Calculated properties

The (11-20) surface of BiIn3(BO3)4 in R-3c was studied in r2SCAN, where its surface formation energy equals 1.33 J m⁻².
Within r2SCAN, the orthorhombic CoAl6 (111) surface in Cmcm (nonmagnetic calculation) is found to have a surface formation energy of 0.96 J m⁻².